First-principles data

Crystal, Method, Equilibrium interfacial distance d0 [Å]
TiAl(101) on top of rock salt-type ScN(001), r2SCAN+rVV10, 1.58
Ag(001) on top of orthorhombic perovskite-type LaScO3(100), r2SCAN+rVV10, 2.27
Cu(001) on Nb2O5(100) (B-type pentoxide structure), r2SCAN+rVV10, 1.73
Re(0001) on top of SiO2(101) (α-cristobalite type), r2SCAN+rVV10, 2.30
Bi(0001) on top of HfO2(001) (tetragonal zirconia type), r2SCAN+rVV10, 2.56
Ga(010) on top of SrO-ended cubic perovskite-type SrTiO3(001), r2SCAN+rVV10, 2.54
Au(111) on top of HfO2(100) (polar orthorhombic hafnia type), r2SCAN+rVV10, 2.32
Pt(001) on top of TiAl-ended antiperovskite-type Ti3AlN(001), r2SCAN+rVV10, 1.79
Pt(111) on top of Al2O3(11−20) (corundum type), r2SCAN+rVV10, 2.00
Au(111) on top of B-type pentoxide-type Nb2O5(111), r2SCAN+rVV10, 2.29
Au(111) on YAlO3(001) (orthorhombic perovskite structure), r2SCAN+rVV10, 2.24
TiN(001) on ZrC(110) (rock salt structure), r2SCAN+rVV10, 2.06
Sn(100) on top of fluorite-type ThO2(111), r2SCAN+rVV10, 2.62
Cu(001) on top of antifluorite-type Na2O(110), r2SCAN+rVV10, 2.29
Ir(111) on top of cubic perovskite-type KMgF3(110), r2SCAN+rVV10, 2.26
Ag(001) on ZnF2(110) (rutile structure), r2SCAN+rVV10, 1.99